With DFT-r2SCAN, we obtain for Hf2Mn12P7 (space group P-6) a shear modulus of 90 GPa and a Young's modulus of 208 GPa.